Simulation summary

According to DFT (r2SCAN), ZrIrCo [Imma] (-0.5% biaxial strain in the (010) plane) has a lattice constant a of 4.887 Å, a lattice constant b of 5.252 Å, a lattice constant c of 7.016 Å, a density of 12.63 g/cm³, a mean distance to the nearest neighbour of 2.605 Å and a shortest distance from Co to its first shell of neighbours of 2.443 Å.
According to DFT (PBEsol), tetragonal Ta4V2FeRu [P4/mmm] has a lattice constant a of 3.093 Å, a lattice constant c of 24.93 Å, a density of 13.68 g/cm³ and a mean distance to the nearest neighbour of 2.677 Å.
At the DFT (PBEsol) level, tetragonal MoIrCo6 [P4/mmm] shows a lattice constant a of 3.550 Å, a lattice constant c of 7.087 Å, a density of 11.93 g/cm³ and a mean distance to the nearest neighbour of 2.505 Å.
At the DFT (r2SCAN) level, tetragonal InGaAsSb [P4/mmm] (under an applied pressure of 0.5 GPa) shows a lattice constant a of 4.015 Å, a lattice constant c of 5.821 Å, a density of 6.746 g/cm³, a mean distance to the nearest neighbour of 2.839 Å, a shortest distance from In to its first shell of neighbours of 2.839 Å and a longest distance from In to its first shell of neighbours of 2.910 Å.